Calculated properties

Within HSE06, substitutional Li on the Ga site next to substitutional Mn on the Ga site in wurtzite GaN (charge 0, spin 1, about Cs symmetry, nucleus: Ga with 4 N at 1.93 to 2.02 Å, 3.19 Å from the atom with the most spin) (remark: the isotropic part lacks core polarization) is found to have a principal ⁶⁹Ga hyperfine value (smallest in size) of 22.9 MHz, a principal ⁶⁹Ga hyperfine value (middle in size) of 22.9 MHz and a principal ⁶⁹Ga hyperfine value (largest in size) of 26.7 MHz.